Calculated properties

r2SCAN run on orthorhombic GaScMnS₄ (Pnma, No. 62) finished: Mn a-axis RMS displacement at 298 K = 0.128 Å, b-axis RMS displacement of Mn at 298 K = 0.110 Å, rms thermal displacement of Mn atoms parallel to c at 298 K = 0.112 Å, Sc a-axis RMS displacement at 298 K = 0.090 Å, b-axis RMS displacement of Sc at 298 K = 0.094 Å, rms thermal displacement of Sc atoms parallel to c at 298 K = 0.092 Å
r2SCAN run on trigonal NbTaMgBa₃O₉ (P3m1, No. 156) finished: rms thermal displacement of Ba atoms parallel to c at 298 K = 0.075 Å, root-mean-square displacement of barium perpendicular to the c axis at 298 K = 0.076 Å, rms thermal displacement of Mg atoms parallel to c at 298 K = 0.072 Å, root-mean-square displacement of magnesium perpendicular to the c axis at 298 K = 0.071 Å, rms thermal displacement of Ta atoms parallel to c at 298 K = 0.052 Å, root-mean-square displacement of tantalum perpendicular to the c axis at 298 K = 0.054 Å
r2SCAN run on Sc5As4Te (Immm) finished: Te a-axis RMS displacement at 298 K = 0.081 Å, b-axis RMS displacement of Te at 298 K = 0.071 Å, rms thermal displacement of Te atoms parallel to c at 298 K = 0.077 Å
r2SCAN run on phenakite-type BeLi₂F₄ finished: rms thermal displacement of Li atoms parallel to c at 298 K = 0.119 Å, root-mean-square displacement of lithium perpendicular to the c axis at 298 K = 0.131 Å, rms thermal displacement of Be atoms parallel to c at 298 K = 0.101 Å, root-mean-square displacement of beryllium perpendicular to the c axis at 298 K = 0.112 Å, rms thermal displacement of F atoms parallel to c at 298 K = 0.118 Å, root-mean-square displacement of fluorine perpendicular to the c axis at 298 K = 0.133 Å
r2SCAN run on K2Cu2ThS4 (C2/m) finished: K a-axis RMS displacement at 298 K = 0.137 Å, b-axis RMS displacement of K at 298 K = 0.138 Å, rms thermal displacement of K atoms parallel to c at 298 K = 0.136 Å, Cu a-axis RMS displacement at 298 K = 0.118 Å, b-axis RMS displacement of Cu at 298 K = 0.136 Å, rms thermal displacement of Cu atoms parallel to c at 298 K = 0.134 Å
r2SCAN run on trigonal Tm₂O₂CN₂ (P3̄m1, No. 164) finished: rms thermal displacement of N atoms parallel to c at 298 K = 0.072 Å, root-mean-square displacement of nitrogen perpendicular to the c axis at 298 K = 0.107 Å
r2SCAN+U run on orthorhombic VGaO₃ (Cmcm, No. 63) finished: O a-axis RMS displacement at 298 K = 0.069 Å, b-axis RMS displacement of O at 298 K = 0.065 Å, rms thermal displacement of O atoms parallel to c at 298 K = 0.073 Å
r2SCAN run on monoclinic NiSc₃Si₃ (C2/m, No. 12) finished: Sc a-axis RMS displacement at 298 K = 0.072 Å, b-axis RMS displacement of Sc at 298 K = 0.072 Å, rms thermal displacement of Sc atoms parallel to c at 298 K = 0.071 Å, Ni a-axis RMS displacement at 298 K = 0.077 Å, b-axis RMS displacement of Ni at 298 K = 0.075 Å, rms thermal displacement of Ni atoms parallel to c at 298 K = 0.100 Å
r2SCAN+rVV10 run on orthorhombic PrK₂Br₅ (Pnma, No. 62) finished: Br a-axis RMS displacement at 298 K = 0.154 Å, b-axis RMS displacement of Br at 298 K = 0.140 Å, rms thermal displacement of Br atoms parallel to c at 298 K = 0.139 Å
r2SCAN+U run on orthorhombic MoCa₂O₄ (Pbca, No. 61) finished: Ca a-axis RMS displacement at 298 K = 0.090 Å, b-axis RMS displacement of Ca at 298 K = 0.087 Å, rms thermal displacement of Ca atoms parallel to c at 298 K = 0.073 Å, Mo a-axis RMS displacement at 298 K = 0.057 Å, b-axis RMS displacement of Mo at 298 K = 0.057 Å, rms thermal displacement of Mo atoms parallel to c at 298 K = 0.066 Å
r2SCAN+U run on monoclinic TaMnCa₂O₆ (P2₁/m, No. 11) finished: Ta a-axis RMS displacement at 298 K = 0.057 Å, b-axis RMS displacement of Ta at 298 K = 0.053 Å, rms thermal displacement of Ta atoms parallel to c at 298 K = 0.056 Å, O a-axis RMS displacement at 298 K = 0.080 Å, b-axis RMS displacement of O at 298 K = 0.081 Å, rms thermal displacement of O atoms parallel to c at 298 K = 0.082 Å
r2SCAN run on monoclinic NbAlCa₂O₆ (P2₁/c, No. 14) finished: Nb a-axis RMS displacement at 298 K = 0.053 Å, b-axis RMS displacement of Nb at 298 K = 0.053 Å, rms thermal displacement of Nb atoms parallel to c at 298 K = 0.052 Å, O a-axis RMS displacement at 298 K = 0.074 Å, b-axis RMS displacement of O at 298 K = 0.076 Å, rms thermal displacement of O atoms parallel to c at 298 K = 0.074 Å
r2SCAN run on hexagonal Tb₃WO₉B (P6₃, No. 173) finished: rms thermal displacement of Tb atoms parallel to c at 298 K = 0.065 Å, root-mean-square displacement of terbium perpendicular to the c axis at 298 K = 0.067 Å, rms thermal displacement of W atoms parallel to c at 298 K = 0.055 Å, root-mean-square displacement of tungsten perpendicular to the c axis at 298 K = 0.058 Å, rms thermal displacement of B atoms parallel to c at 298 K = 0.073 Å, root-mean-square displacement of boron perpendicular to the c axis at 298 K = 0.070 Å
r2SCAN run on rhombohedral Sr₂NBr (R3̄m, No. 166) finished: rms thermal displacement of Sr atoms parallel to c at 298 K = 0.090 Å, root-mean-square displacement of strontium perpendicular to the c axis at 298 K = 0.092 Å, rms thermal displacement of N atoms parallel to c at 298 K = 0.104 Å, root-mean-square displacement of nitrogen perpendicular to the c axis at 298 K = 0.096 Å, rms thermal displacement of Br atoms parallel to c at 298 K = 0.102 Å, root-mean-square displacement of bromine perpendicular to the c axis at 298 K = 0.114 Å
r2SCAN run on orthorhombic WYN₃ (Cmcm, No. 63) finished: N a-axis RMS displacement at 298 K = 0.071 Å, b-axis RMS displacement of N at 298 K = 0.087 Å, rms thermal displacement of N atoms parallel to c at 298 K = 0.074 Å
r2SCAN run on NbCoP (Pnma) finished: P a-axis RMS displacement at 298 K = 0.057 Å, b-axis RMS displacement of P at 298 K = 0.055 Å, rms thermal displacement of P atoms parallel to c at 298 K = 0.063 Å
r2SCAN+U run on tetragonal Nb₂CrO₆ (P4₂/mnm, No. 136) finished: rms thermal displacement of Cr atoms parallel to c at 298 K = 0.054 Å, root-mean-square displacement of chromium perpendicular to the c axis at 298 K = 0.055 Å, rms thermal displacement of Nb atoms parallel to c at 298 K = 0.062 Å, root-mean-square displacement of niobium perpendicular to the c axis at 298 K = 0.068 Å, rms thermal displacement of O atoms parallel to c at 298 K = 0.069 Å, root-mean-square displacement of oxygen perpendicular to the c axis at 298 K = 0.073 Å
r2SCAN run on orthorhombic PbCaBa (Pnma, No. 62) finished: Ba a-axis RMS displacement at 298 K = 0.127 Å, b-axis RMS displacement of Ba at 298 K = 0.133 Å, rms thermal displacement of Ba atoms parallel to c at 298 K = 0.131 Å, Ca a-axis RMS displacement at 298 K = 0.126 Å, b-axis RMS displacement of Ca at 298 K = 0.117 Å, rms thermal displacement of Ca atoms parallel to c at 298 K = 0.123 Å
r2SCAN+rVV10 run on monoclinic BiGaBa₂O (P2₁/m, No. 11) finished: Bi a-axis RMS displacement at 298 K = 0.104 Å, b-axis RMS displacement of Bi at 298 K = 0.106 Å, rms thermal displacement of Bi atoms parallel to c at 298 K = 0.115 Å, O a-axis RMS displacement at 298 K = 0.112 Å, b-axis RMS displacement of O at 298 K = 0.113 Å, rms thermal displacement of O atoms parallel to c at 298 K = 0.126 Å
r2SCAN run on hexagonal CrMgN₂ (P6₃/mmc, No. 194) finished: rms thermal displacement of Mg atoms parallel to c at 298 K = 0.060 Å, root-mean-square displacement of magnesium perpendicular to the c axis at 298 K = 0.057 Å, rms thermal displacement of Cr atoms parallel to c at 298 K = 0.044 Å, root-mean-square displacement of chromium perpendicular to the c axis at 298 K = 0.044 Å, rms thermal displacement of N atoms parallel to c at 298 K = 0.053 Å, root-mean-square displacement of nitrogen perpendicular to the c axis at 298 K = 0.057 Å
r2SCAN run on trigonal Ga₃Sr₃Ge₂SbO₁₄ (P321, No. 150) finished: rms thermal displacement of Sb atoms parallel to c at 298 K = 0.058 Å, root-mean-square displacement of antimony perpendicular to the c axis at 298 K = 0.071 Å, rms thermal displacement of O atoms parallel to c at 298 K = 0.090 Å, root-mean-square displacement of oxygen perpendicular to the c axis at 298 K = 0.103 Å
r2SCAN run on tetragonal Au₃SrGe (P4/nmm, No. 129) finished: rms thermal displacement of Sr atoms parallel to c at 298 K = 0.141 Å, root-mean-square displacement of strontium perpendicular to the c axis at 298 K = 0.107 Å, rms thermal displacement of Au atoms parallel to c at 298 K = 0.112 Å, root-mean-square displacement of gold perpendicular to the c axis at 298 K = 0.194 Å, rms thermal displacement of Ge atoms parallel to c at 298 K = 0.097 Å, root-mean-square displacement of germanium perpendicular to the c axis at 298 K = 0.109 Å
r2SCAN run on hexagonal CuDy₃GeS₇ (P6₃, No. 173) finished: rms thermal displacement of Dy atoms parallel to c at 298 K = 0.098 Å, root-mean-square displacement of dysprosium perpendicular to the c axis at 298 K = 0.085 Å, rms thermal displacement of Cu atoms parallel to c at 298 K = 0.141 Å, root-mean-square displacement of copper perpendicular to the c axis at 298 K = 0.089 Å, rms thermal displacement of Ge atoms parallel to c at 298 K = 0.074 Å, root-mean-square displacement of germanium perpendicular to the c axis at 298 K = 0.084 Å
r2SCAN+rVV10 run on monoclinic Ba₆TeSe₂S₃ (C2/m, No. 12) finished: Ba a-axis RMS displacement at 298 K = 0.104 Å, b-axis RMS displacement of Ba at 298 K = 0.102 Å, rms thermal displacement of Ba atoms parallel to c at 298 K = 0.103 Å, Te a-axis RMS displacement at 298 K = 0.103 Å, b-axis RMS displacement of Te at 298 K = 0.103 Å, rms thermal displacement of Te atoms parallel to c at 298 K = 0.100 Å